DFT-r2SCAN predicts that tetragonal WSi2 [I4/mmm] has a N(E) within ~0.4 eV of EF of 0.103 states/eV per atom.
DFT-r2SCAN predicts that a (001) slab of RuCo4 intermetallic [#12] (10.5 Å thick) has a calculated E_gap of 0.0 eV.
DFT (LDA) gives a freestanding sheet of TaAsCl [#160] (1L nanosheet) a cleavage energy of 0.2 J m⁻².
PET-MAD-S 1.6 (machine-learned potential) gives GaAlNP [#160] (remark: without LO-TO splitting) a highest optical phonon frequency at Γ of 653 1/cm.
DFT-PBE predicts that the (10-10) surface of Sc2GaN3 [P-3m1] (8.2 Å film) has an ionization energy of 4.2 eV.
PET-OMat-S (machine-learned potential) predicts that a (110) slab of AgNiCuAl intermetallic [#99] (6.2 Å thick) has a surface energy γ of 1.3 J m⁻².
GFN1-xTB (tight binding) gives As substituting for Si (site 2 of 5) in CSi5 [P3m1] (1 in 20) a N(E) within ~0.4 eV of EF of 0.182 states/eV per atom.
SevenNet-l3i5 (machine-learned potential) predicts that CoNiSi4 [R-3m] has a cell volume per atom of 13 Å³/atom.
DFT-PBEsol gives the (11-20) surface of BAlAsBi [R3m] (3.9 Å film) an electron affinity χ of 3.9 eV.
DFT-PBEsol predicts that a neutral As vacancy in NaZnAs [P4/nmm] (24-atom cell) (remark: doubtful) has a total magnetization of the cell of 0.094 μ_B and a highest spin moment of any atom of 0.005 μ_B.
PBE+D3(BJ) gives a sheet of Hf3S4Se2 [Cm] (2 layers) a directionally averaged hole effective mass (harmonic mean) of 0.218 m₀.
PBE+D3(BJ) predicts that a sheet of HfZrS4 [C2/m] (1 layer) has a cleavage energy of 0.4 J m⁻².